crystal	space group	case	method	result
W7Ni6	R-3m	(10-11) surface, 8.1 Å film	HSE06 hybrid DFT	density of states within about 0.2 eV of the Fermi energy 0.595 states/eV per atom
Al1 Co1 Si1	F-43m, No. 216	-	HSE06 hybrid DFT	density of states within about 0.4 eV of the Fermi energy 0.491 states/eV per atom